Simulation summary

* cesium(100)/iridium(100) interface: r2SCAN+rVV10 work of separation 1.75 J/m², shortest nearest-neighbour distance across the interface 3.26 angstrom, ΔΦ (Cs relative to Ir) -3.67 eV
* silicon(001) covered by platinum silicide, with Li segregated at the interface: r2SCAN with HSE06 band edges (remark: this method failed its lab check) barrier height ΦBn 0.75 eV, barrier height ΦBp 0.37 eV
* monolayer ZrS3 on Co(0001): r2SCAN+rVV10 with HSE06 band edges (remark: the sheet didn't stay whole; this method failed a lab check: a barrier's change between two contacts, against spectra) barrier height ΦBn 0.153 eV, barrier height ΦBp 1.871 eV
* monolayer MoS2 on Ti(11-20): r2SCAN+rVV10 (remark: the sheet didn't stay whole) unrelaxed work of adhesion 5.178 J/m², interlayer distance 1.647 angstrom, contact work function 3.286 eV, vacuum level shift on adding the 2D layer 1.944 eV
* Pm-3m PbTiO3(100) on Fm-3m GeTe(100): r2SCAN+rVV10 work of separation 0.64 J/m², shortest nearest-neighbour distance across the interface 1.83 angstrom, dipole potential step across the interface -1.48 eV
* amorphous zirconia–crystalline NbZr interface, with 4.5 interfacial O atoms per nm²: r²SCAN (remark: a learned potential made the glass; this method failed its lab check) effective metal work function 3.516 eV
* lanthanum oxychloride (001)/copper(100) interface: r2SCAN+rVV10 (remark: this method missed its lab check) film's static dielectric constant along the surface normal 10.5
* cubic zinc sulfide (110)/gadolinium oxide (110) interface: r2SCAN+rVV10 work of separation 1.46 J/m², shortest nearest-neighbour distance across the interface 1.93 angstrom, dipole potential step across the interface 2.66 eV